When BaFeCuGa5 intermetallic in C2/m is calculated with PBEsol, the avg. distance from Fe to its 7 NNs is 2.432 angstrom and the avg. distance from Cu to its 7 NNs is 2.523 angstrom.